First-principles data

Within PBEsol, ZnSiPSb in Cc, #9 (lattice fixed to that of ZnSiPAs) is found to have a mean distance to the nearest neighbour of 2.280 Å and a mean distance from the Sb site to its 4 nearest neighbours of 2.497 Å.

Within r²SCAN+D3(BJ), C₄H₈N₁₀O₈ in P1̄, #2 ((001) biaxial strain, ε_∥ = +3%, ε_⊥ = 0) is found to have a mean distance to the nearest neighbour of 1.198 Å, a shortest distance from H to its first shell of neighbours of 1.020 Å and a longest distance from H to its first shell of neighbours of 1.037 Å.

BaIn₂O₄ in R3̄m, #166 (shear strain of +5.4% between the [11̄00] and [112̄0] directions) was studied in HSE06+D3, where its mean distance to the nearest neighbour equals 2.109 Å, its shortest distance from Ba to its first shell of neighbours equals 2.631 Å and its longest distance from Ba to its first shell of neighbours equals 2.632 Å.

GdCuAl₄Ge₂ in R3̄m, #166 (lattice fixed to that of GdAuAl₄Ge₂) was studied in PBEsol, where its mean distance to the nearest neighbour equals 2.579 Å and its mean distance from the Cu site to its 8 nearest neighbours equals 2.512 Å.

Within PBEsol, ScMn₂ in Fd3̄m, #227 (lattice fixed to that of HoMn₂) is found to have a mean distance to the nearest neighbour of 2.630 Å and a mean distance from the Sc site to its 16 nearest neighbours of 2.948 Å.

Within r2SCAN, Zr5Te4 in I4/m (-4.5% biaxial strain in the (001) plane, other dimensions held) is found to have a mean distance to the nearest neighbour of 2.882 Å, a shortest distance from Zr to its first shell of neighbours of 2.864 Å and a longest distance from Zr to its first shell of neighbours of 3.092 Å.

Within HSE06, α-NiMoO₄ ((001) biaxial strain, ε_∥ = +2.4%, ε_⊥ = 0) is found to have a mean distance to the nearest neighbour of 1.830 Å, a shortest distance from Ni to its first shell of neighbours of 2.054 Å and a longest distance from Ni to its first shell of neighbours of 2.137 Å.

Within r2SCAN, Ag₇Cu in Fm3̄m, #225 (lattice fixed to that of Pt₇Cu) is found to have a mean distance to the nearest neighbour of 2.762 Å and a mean distance from the Ag site to its 12 nearest neighbours of 2.762 Å.

Within rVV10, VSn₄Te₁₀ in P3̄m1, #164 (under uniaxial strain of -3% in the [112̄0] direction, other dimensions fixed) is found to have a mean distance to the nearest neighbour of 2.983 Å, a shortest distance from V to its first shell of neighbours of 2.807 Å and a longest distance from V to its first shell of neighbours of 2.821 Å.

Within r2SCAN, Lu₃RuGa₂Zn₃ in P6̄2m, #189 (lattice fixed to that of Sc₃RuGa₂Zn₃) is found to have a mean distance to the nearest neighbour of 2.607 Å and a mean distance from the Lu site to its 15 nearest neighbours of 3.114 Å.

NiAg₅In₄ in C2/m, #12 ((001) biaxial strain, ε_∥ = +2.4%, ε_⊥ = 0) was studied in r2SCAN, where its mean distance to the nearest neighbour equals 2.720 Å, its shortest distance from Ni to its first shell of neighbours equals 2.622 Å and its longest distance from Ni to its first shell of neighbours equals 2.790 Å.

AgLi₂AcBi₂ in P3̄m1, #164 (lattice fixed to that of NaLi₂AcBi₂) was studied in r2SCAN, where its mean distance to the nearest neighbour equals 3.019 Å and its mean distance from the Ag site to its 12 nearest neighbours equals 3.196 Å.